Calculations on a (001) slab of AuBe2Cu2 in I4/mmm with DFT-r2SCAN yield an adsorption energy of C by r2SCAN of 1.96 eV, an adsorption energy of CO by r2SCAN of -1.09 eV and an adsorption energy of C less that of CO by r2SCAN of 3.05 eV. Calculations on a (001) slab of In2Pd11Ti7 in P4/mmm with DFT-r2SCAN yield an adsorption energy of C by r2SCAN of 3.95 eV. With DFT-r2SCAN, we obtain for the (210) surface of MnCoP in Pnma (slab: large) an adsorption energy of C by r2SCAN of 3.56 eV, an adsorption energy of O by r2SCAN of -0.32 eV and an adsorption energy of C less that of O by r2SCAN of 3.88 eV. Calculations on a (112) slab of AlCd3Pd4 in P4/mmm (slab: large) with DFT-r2SCAN yield an adsorption energy of C by r2SCAN of 3.92 eV, an adsorption energy of CH3 by r2SCAN of 0.83 eV and an adsorption energy of C less that of CH3 by r2SCAN of 3.09 eV. Calculations on a (0001) slab of Co3Cu2Pt in P-3m1 (slab: large) with DFT-r2SCAN yield an adsorption energy of C by r2SCAN of 3.96 eV, an adsorption energy of CH3 by r2SCAN of 0.83 eV and an adsorption energy of C less that of CH3 by r2SCAN of 3.13 eV. With DFT-r2SCAN, we obtain for Co2GaGe2 in P-3m1 (slab: large) (remark: +2.98 eV on another face) an adsorption energy of C by r2SCAN of 3.25 eV. With DFT-r2SCAN, we obtain for a (110) slab of BMg2Pt3 in P4_332 (slab: large) an adsorption energy of C by r2SCAN of 2.68 eV. With DFT-r2SCAN, we obtain for the (010) surface of CaIrSn2 in Cmcm (slab: large) an adsorption energy of C by r2SCAN of 3.95 eV, an adsorption energy of CH3 by r2SCAN of 0.86 eV and an adsorption energy of C less that of CH3 by r2SCAN of 3.09 eV. With DFT-r2SCAN, we obtain for a (001) slab of Co4Ge3Mg3SbZn in P4/nmm (slab: large) an adsorption energy of C by r2SCAN of 4.67 eV, an adsorption energy of CH3 by r2SCAN of 0.79 eV and an adsorption energy of C less that of CH3 by r2SCAN of 3.89 eV. Calculations on a (001) slab of CaNi35Zn44 in P-1 (slab: large) with DFT-r2SCAN yield an adsorption energy of C by r2SCAN of 3.14 eV, an adsorption energy of O by r2SCAN of -0.67 eV and an adsorption energy of C less that of O by r2SCAN of 3.81 eV. Calculations on the (100) surface of Pd2FeAl in I4/mmm (slab: large) with DFT-r2SCAN yield an adsorption energy of C by r2SCAN of 3.17 eV, an adsorption energy of O by r2SCAN of -0.70 eV and an adsorption energy of C less that of O by r2SCAN of 3.87 eV. Calculations on B2GeMo2 in P4/mbm (slab: large) with DFT-r2SCAN yield an adsorption energy of C by r2SCAN of 2.33 eV and an adsorption energy of C less that of O by r2SCAN of 3.26 eV.